r²SCAN+D4 gives BiSe2 (space group C2/m, no. 12) a density of 6.67 g/cm³ and an energy above competing phases of 37 meV/atom.

r²SCAN gives V3In2Sn5 (space group P6/mmm) (remark: the magnetic order is undecided) a net magnetic moment of 0.07 μB per atom.

r²SCAN+U gives ZrVO3 (space group R-3, no. 148) a volume of 11.9 Å³ per atom.

r²SCAN+rVV10 gives SnNb2O7 (space group Cmmm, no. 65) a volume of 13.1 Å³ per atom.